Computed values

formula & space group & method & bulk over shear modulus & longitudinal sound speed [km/s] & transverse sound speed [km/s] & mean sound speed [km/s] & Debye temperature [K] & minimum lattice thermal conductivity [W/(m K)] \\
\hline
monoclinic CaO$_{13}$P$_3$Ti$_3$ & P2$_1$/m & r2SCAN+U & 2.43 & 6.52 & 3.36 & 3.76 & 484 & 1.4 \\